First-principles data

According to PET-OMAD-S (machine-learned potential), the TiRu2Ge(110) surface (Fm-3m, #225) (8.5 Å film) has a surface energy of 2.4 J/m2.

According to r2SCAN meta-GGA, the MgScPt(10-10) surface (P-62m, #189) (12.3 Å film) has a density of states within about 0.2 eV of the Fermi level of 0.729 states/eV per atom.

According to HSE06 hybrid DFT, Mg on the Al site (Mg_Al) (next to 2 P and 2 Sb) in Ga6Al2P7Sb (P1, #1) (1 in 4) has a substitution energy of 0.7 eV.

According to r2SCAN50, Cd6S5Se (C2) has a theoretical widest gap near the Fermi level of 4.563 eV and a theoretical gap between filled and empty levels of 4.563 eV.